First-principles data

With r²SCAN, we obtain for Np2N2Se in P-3m1 a volume per atom of 17.8 A^3/atom.

With r²SCAN, we obtain for monoclinic Ag$_2$SnF$_6$ in #14 a ΔE(VB1–VB2) of 0.00 eV.

With r²SCAN, we obtain for tetragonal Mn$_2$CoPt in #123 a d ln μ/d ln V of the magnetic moment μ of 0.25 and a bulk modulus −V(∂P/∂V) of 185 GPa.

With r²SCAN, we obtain for tetragonal FeCo$_4$Al$_5$ in #123 a mean Bader charge on iron atoms of -1.37 e, a mean Bader charge on cobalt atoms of -2.07 e and a mean Bader charge on aluminum atoms of 1.93 e.